Simulation summary

1. B1 SnC: DFT-PBE density of electronic states g(E) within roughly 0.2 eV on either side of the Fermi level 0.456 states/eV per atom, mean carrier speed at the Fermi energy 6.617 10⁵ m/s, arithmetic mean of the Voigt and Reuss shear moduli 81.22 GPa, modulus of elasticity (Hill average) 199.0 GPa, stiffness matrix element C11 210.5 GPa, stiffness matrix element C12 75.56 GPa